DFT results

r²SCAN+rVV10 gives Pb2CdO2Br2 [C2/m] a me* at 7° from a of 0.29 m_e, a b-axis electron effective mass of 0.40 m_e and a me* (7° from c*) of 1.8 m_e. r²SCAN+rVV10 predicts that RuC4O4F6 [P-1] has an electron m* (∥ a) of 3.6 m_e. r²SCAN+U gives RbKCoO3 [P21/m] a b-axis electron effective mass of 0.96 m_e and an electron effective mass along a direction 7° from [001] of 24 m_e. r2SCAN meta-GGA predicts that Ba2Ag(BO3)2 [C2/m] has a b-axis electron effective mass of 0.35 m_e and a conduction-band effective mass along c of 9.3 m_e. r²SCAN+rVV10 predicts that RbZnSb [P-6m2] has an effective mass of conduction electrons within the a–b plane of 0.067 m_e and a conduction-band effective mass along c of 0.51 m_e. r²SCAN+rVV10 predicts that C6H7ClO3 [Pnma] has a conduction-band effective mass along c of 4.9 m_e, a b-axis electron effective mass of 13 m_e and an electron m* (∥ a) of 20 m_e. r2SCAN meta-GGA predicts that K2PbAs2O7 [R32] has an effective mass of conduction electrons within the a–b plane of 0.58 m_e and a conduction-band effective mass along c of 0.45 m_e. r²SCAN+rVV10 gives CdSe [P63/m] an effective mass of conduction electrons within the a–b plane of 0.17 m_e and a conduction-band effective mass along c of 0.13 m_e. In the lab, CdSe (P63mc) shows an electron mass of 0.13 m_e (in the basal plane, polaron mass, B parallel to c, cyclotron resonance). In the lab, CdSe (wurtzite, P63mc) shows an electron mass of 0.13 m_e (along c). r²SCAN+rVV10 predicts that C12H14N2O3S [P-1] has an effective mass of electrons (19° from the normal to the a–c plane) of 1.9 m_e, an effective mass mn* for electrons 18° away from [11−1] of 9.1 m_e and an effective mass mn* for electrons 8° away from [101] of 25 m_e. r2SCAN meta-GGA gives Ca3Ge4 [P63/m] an effective mass of conduction electrons within the a–b plane of 2.1 m_e and a conduction-band effective mass along c of 0.72 m_e. r²SCAN+U gives Sr2MnMoO6 [P1] a conduction-band effective mass along the [1−10] axis of 0.82 m_e and an effective mass mn* for electrons 2° away from [11−1] of 5.4 m_e. r2SCAN meta-GGA predicts that Li3Ir2H9 [P63/mmc] has an effective mass of conduction electrons within the a–b plane of 1.0 m_e and a conduction-band effective mass along c of 0.67 m_e. r2SCAN meta-GGA gives RbLiBaF4 [Cmcm] a conduction-band effective mass along c of 0.52 m_e, an electron m* (∥ a) of 0.54 m_e and a b-axis electron effective mass of 0.76 m_e. r²SCAN+rVV10 predicts that C13H12N2O3 [P-1] has a me* at 12° from a of 1.7 m_e and a conduction-band effective mass at 13° to the b direction of 3.7 m_e. r²SCAN+rVV10 predicts that RbPoS3 [P-1] has a me* at 10° from a of 0.24 m_e, an effective mass of electrons (11° from the normal to the a–c plane) of 1.1 m_e and a me* (18° from c*) of 3.4 m_e. r²SCAN+rVV10 predicts that SrSnF4 [P4/nmm] has an effective mass of conduction electrons within the a–b plane of 0.45 m_e and a conduction-band effective mass along c of 47 m_e. r²SCAN+rVV10 predicts that K8Bi2Se [Immm] has an electron m* (∥ a) of 0.15 m_e, a b-axis electron effective mass of 0.16 m_e and a conduction-band effective mass along c of 0.18 m_e. r2SCAN meta-GGA predicts that K2Na(O2)4 [P-1] has a conduction-band effective mass at 21° to the b direction of 2.8 m_e, an effective mass mn* for electrons 14° away from [1−11] of 6.9 m_e and an effective mass mn* for electrons 25° away from [11−1] of 11 m_e. r²SCAN+rVV10 predicts that CuMn2InSe4 [I-42m] has an effective mass of conduction electrons within the a–b plane of 0.24 m_e and a conduction-band effective mass along c of 0.33 m_e. r²SCAN+U predicts that LiMn2(P2O7)2 [P1] has a b-axis electron effective mass of 0.77 m_e and a me* (29° from a*) of 8.2 m_e. r²SCAN+U gives Rb8Co3O8 [C2/m] a b-axis electron effective mass of 22 m_e. r²SCAN+rVV10 gives KGaThCl6 [P-31c] an effective mass of conduction electrons within the a–b plane of 16 m_e and a conduction-band effective mass along c of 6.1 m_e. r2SCAN meta-GGA predicts that BaCaRu2O8 [R-3] has an effective mass of conduction electrons within the a–b plane of 4.4 m_e. r2SCAN meta-GGA predicts that double perovskite La2MgIrO6 has an electron effective mass along a direction 17° from [001] of 1.8 m_e, a me* (17° from a*) of 5.9 m_e and a b-axis electron effective mass of 14 m_e. r²SCAN+U+rVV10 predicts that Fr2LiCrCl6 [P-3m1] has an effective mass of conduction electrons within the a–b plane of 5.0 m_e. r²SCAN+rVV10 gives Cs2(HTe)(SeH) [Pm] an effective mass mn* for electrons 18° away from [101] of 0.44 m_e, an effective mass mn* for electrons 8° away from [10−1] of 0.79 m_e and a b-axis electron effective mass of 2.0 m_e. r2SCAN meta-GGA predicts that MgZrN2 [Pnma] has a b-axis electron effective mass of 0.35 m_e, an electron m* (∥ a) of 0.80 m_e and a conduction-band effective mass along c of 1.4 m_e. r2SCAN meta-GGA gives NaIrF5 [C2/c] an electron m* (∥ a) of 14 m_e and a b-axis electron effective mass of 21 m_e. r2SCAN meta-GGA predicts that CsCu2F5 [P21/c] has a me* at 5° from a of 9.6 m_e and a b-axis electron effective mass of 11 m_e. r²SCAN+rVV10 gives C14H11F2N3S [P-1] an electron m* (∥ a) of 3.0 m_e and an electron effective mass along a direction 6° from [001] of 15 m_e. r2SCAN meta-GGA predicts that Li2ScPuO6 [R3] has an effective mass of conduction electrons within the a–b plane of 12 m_e and a conduction-band effective mass along c of 12 m_e. r²SCAN+rVV10 gives Ca2Br3Cl [C2/m] a b-axis electron effective mass of 0.72 m_e, a me* (18° from a*) of 0.81 m_e and an electron effective mass along a direction 18° from [001] of 1.1 m_e.